DFT results

We ran PBEsol+D3(BJ) on K3H2F(100) surface [#71] (9.7 Å film) and found that its ionization potential (IP) is 3.51 eV.

When the (0001) surface of NiGeO3 [R-3] (13.6 Å film) is calculated with r²SCAN+rVV10, the ionization potential (IP) is 5.38 eV.